Computed values

r²SCAN+D3(BJ)-ATM run on Mg₃YZn₃ in P6₃/m, no. 176 finished: calculated energy band gap = 0.00 eV
HSEsol run on HfAl3 in Fmmm finished: calculated energy band gap = 0.00 eV [experiment: HfAl3 (I4/mmm): band gap 0 eV (metallic, no gap)]
r²SCAN+SOC run on LaPtGe3 in P2/m, (110) surface, 12.0 Å film finished: calculated energy band gap = 0.00 eV
BLYP run on (110)-oriented Zr₂MnCu surface in P4/mmm, no. 123, 9.0-Å-thick slab (remark: doubtful: it includes the strain energy of another functional's geometry) finished: E_surf = 1.23 J/m^2
PBEsol run on Pd₇Al₃ in P1̄, no. 2, Hg_Al (10-fold site), site fraction 1/9 finished: D(E) averaged from about 0.4 eV below to about 0.4 eV above E_F = 0.333 states/eV per atom
optB88-vdW run on Zr₂AuZn in I4/mmm, no. 139, neutral Zrᵢ, periodic cell with 32 atoms finished: D(E) averaged from about 0.4 eV below to about 0.4 eV above E_F = 0.872 states/eV per atom
rVV10+SOC run on (112̄0)-oriented BaBePH surface in P3m1, no. 156, 17.9-Å-thick slab finished: ionization potential = 3.82 eV
HSEsol run on (001)-oriented TaTi₂O₆ surface in P4₂/mnm, no. 136, 8.9-Å-thick slab (remark: doubtful: this k-mesh is coarse for a metal) finished: electron affinity χ = 3.24 eV
PBEsol run on CaZn₂Sn₂ in I4/mmm, no. 139 finished: enthalpy of formation = -0.30 eV atom⁻¹
r²SCAN run on Cu₃Ge in P6₃/mmc, no. 194, Ag_Cu, site fraction 1/18 finished: substitution energy E_sub = 0.63 eV
rev-vdW-DF2 run on ordered Cd₀.₅Hg₀.₅VO₃ in P1, no. 1 (remark: doubtful) finished: average electron effective mass = 0.70 m0
PET-OMAD-S+D3(BJ) (machine-learned potential) run on LaAuBi in P6₃/mmc, no. 194, Pd_Au, site fraction 1/12 finished: substitution energy E_sub = -0.47 eV
optB88-vdW run on Mg₂SeI₂ in R3̄m, no. 166, 2D slab, 1 layer thick finished: average electron effective mass = 0.32 m0
r²SCAN run on CaPd2P2 in P2/m, Ba substituting for Ca, 1 in 6 finished: a-axis lattice constant = 4.148 angstrom, unit-cell edge length b = 4.143 angstrom, unit-cell edge length c = 5.028 angstrom, mean dopant-site bond length (CN = 16) = 3.268 angstrom, change in cell volume per atom = 2.523 %
PBEsol+DMFT run on NaFeF₃ in Pnma, no. 62 finished: largest long-lived d-shell local moment in the paramagnetic state = 3.918 μB, max. instantaneous d moment = 3.929 μB
r²SCAN run on ordered In₀.₇₅Al₀.₂₅P₀.₂₅Sb₀.₇₅ in Pmm2, no. 25, neutral Sb_In (site 3 of 3), periodic cell with 32 atoms finished: calculated gap between the highest occupied and lowest unoccupied levels = 0.000 eV
OFR2 run on Zr₆PtPd in Pm3̄, no. 200, Na_Zr, site fraction 1/24 (remark: doubtful: it includes the strain energy of another functional's geometry) finished: substitution energy E_sub = 2.24 eV
PBEsol run on AuSn₃Sb in P1, no. 1, neutral Snᵢ, periodic cell with 30 atoms finished: D(E) averaged from about 0.4 eV below to about 0.4 eV above E_F = 0.456 states/eV per atom
PBEsol run on Pt₅PdCu₆ in P2/m, no. 10 finished: a-axis lattice constant = 4.461 angstrom, unit-cell edge length b = 5.477 angstrom, unit-cell edge length c = 6.518 angstrom
MACE-MPA-0 (machine-learned potential) run on CaZn2Ga3 in P6/mmm, Ni substituting for Zn, 1 in 12 finished: substitution energy E_sub = -0.61 eV
r²SCAN run on CuAl₇ in Cm, no. 8, Ge_Al (next to 8 Al and 4 Cu), site fraction 1/42 finished: substitution energy E_sub = 0.61 eV
r²SCAN run on (100)-oriented UOS surface in P4/nmm, no. 129, 3.7-Å-thick slab finished: largest local magnetic moment (spin contribution) = 1.697 μB
PET-MAD-S 1.6 (machine-learned potential) run on Sc4Cu2ZnAl in R-3m finished: enthalpy of formation = -0.38 eV atom⁻¹
HSE06 run on Pt₃NiAl₄ in P4/mmm, no. 123 finished: mean atomic volume = 13.8 Å³ per atom